- La3Au3AsP2H3 (R3): r2SCAN hole mass (harmonic mean over directions) 0.250 m_e, shear modulus (Hill average) 47.96 GPa, Young's modulus (Hill average) 121.6 GPa, elastic constant C11 182.2 GPa, elastic constant C12 65.75 GPa
- Tl2InBr4Cl (I4mm): r2SCAN (remark: doubtful) hole mass (harmonic mean over directions) 1.615 m_e
- Na2PbMnP2O8 (P-3m1): HLE16 (remark: doubtful) hole mass (harmonic mean over directions) 2.145 m_e
- NaHgTe (C2/m): PBEsol hole mass (harmonic mean over directions) 0.364 m_e